First-principles data

According to r2SCAN+rVV10, the band of the antisymmetric N-H stretch of hydrogen-bonded NH2 bonded to Al (one mode per cell) at the reacting site after the step N-H* + Hf(NMe2)4 → N-Hf(NMe2)3* + HNMe2 on AlN(10-10), with one NH2 on each top Al and one H on each top N (0.9 nm² cell) (remark: noisy force constants; the product may have lower forms) has a longitudinal Cartesian force constant between the bonded atoms of 40.8 eV/Å².